Computed values

| Compound | Space group | Case | Theory | Remark | Result | lab value |
|---|---|---|---|---|---|---|
| trigonal hafnium tin sulfide (HfSnS<sub>4</sub>) | No. 164 | - | DFT-LDA | - | calculated direct band gap 1.404 eV | - |
| rhombohedral yttrium scandium gallium nitride (YSc<sub>2</sub>GaN<sub>4</sub>) | No. 166 | - | WC | - | calculated band-gap energy 0.4 eV | - |
| trigonal SnSi<sub>2</sub>C<sub>3</sub> | No. 156 | - | DFT-LDA | - | electronic DOS in a window of about ±0.2 eV centered on the Fermi energy 0.298 states/eV per atom | - |
| cubic TiS2 | Fd-3m | -0.75% biaxial strain in the (001) plane | GFN1-xTB (tight binding) | - | calculated band-gap energy 0.3 eV | unstrained TiS2 (1T, P-3m1): band gap 0.17 eV |
| rhombohedral sodium yttrium iron oxide (NaY<sub>2</sub>FeO<sub>6</sub>) | No. 148 | +3% uniaxial strain along [0001] | DFT-LDA | - | electron band mass 1.59 m₀ | - |
| trigonal Ga<sub>6</sub>NAs<sub>5</sub> | No. 156 | - | GFN1-xTB (tight binding) | without LO-TO splitting | highest optical phonon frequency at Γ 436 cm⁻¹ | - |
| Ca2TiMnO6 | P4/mmm | - | DFT (PBEsol) | - | D<sub>calc</sub> 4.300 g/cc; average distance from each atom to its closest neighbor 2.027 angstrom; lattice parameter a 5.325 angstrom; cell length c 3.799 angstrom; average distance from the Mn site to its 6 nearest neighbors 1.866 angstrom | - |
| rhombohedral titanium iron oxide (TiFe<sub>3</sub>O<sub>6</sub>) | No. 146 | +1% biaxial strain in the (0001) plane | DFT-LDA | - | volume per atom 10 Å3/atom | - |